Ba2CdUO6 in Fm-3m / HSE06 / computed electronic band gap 3.66 eV
Ta₂Co₃Ga in P6₃/mmc, no. 194 / r²SCAN / ε_2 at 0.5 eV excluding the intraband (Drude) term 80 / ε_2 at 0.75 eV excluding the intraband (Drude) term 52 / ε_2 at 1 eV excluding the intraband (Drude) term 35 / ε_2 at 1.25 eV excluding the intraband (Drude) term 42 / ε_2 at 1.5 eV excluding the intraband (Drude) term 34 / ε_2 at 2 eV excluding the intraband (Drude) term 23
Li4CaIn8 in I4/mmm / r²SCAN / absorption cross section per particle volume (C_abs/V) for a small sphere immersed in water, 400 to 700 nm 11 μm²/μm³ / absorption cross section per particle volume (C_abs/V) for a small sphere immersed in water, 700 to 1350 nm 2.8 μm²/μm³
Cs8Au3Cl4F in R-3m / r2SCAN+rVV10 / mean Cs Bader volume 39.5 Å3 / mean Au Bader volume 47.8 Å3 / mean Cl Bader volume 39.8 Å3 / mean F Bader volume 23.3 Å3
V₄O₅F₇ in P1, no. 1 / r2SCAN+U shifted to the HSE06 gap / computed energy difference ΔE (absorption onset minus band gap) 0.21 eV / direct absorption onset at α = 10 μm⁻¹ 2.99 eV / direct contribution to the absorption coefficient at 589 nm 0.00 per μm / ideal solar cell efficiency for a 0.5 μm thick absorber with direct absorption only 8.5 %
KPd₂F₅ in Pnma, no. 62 / r²SCAN / hole eff. mass (a direction) 0.89 m_0 / hole mass parallel to the c-axis 14 m_0 / hole eff. mass (b direction) 29 m_0
Zr₂MnCoIr₂Al₂ in P4̄m2, no. 115 / r²SCAN / Zr 4d partial density of states at the Fermi level per eV per Zr atom 0.26 / Mn 3d partial density of states at the Fermi level per eV per Mn atom 0.40 / Co 3d partial density of states at the Fermi level per eV per Co atom 0.18 / Ir 5d partial density of states at the Fermi level per eV per Ir atom 0.20 / Al 3p partial density of states at the Fermi level per eV per Al atom 0.18
Y₂PtSi₂ in P4/mbm, no. 127 / r²SCAN / bare Drude plasma energy 1.80 eV / minimum Drude plasma frequency over polarization directions 1.70 eV / ħω of the lowest plasmon 14.99 eV / solar energy absorption of an opaque layer 52 % / luminous transmittance of a 10 nm thick film 20 % / spectral width of the indefinite-permittivity range 0.00 eV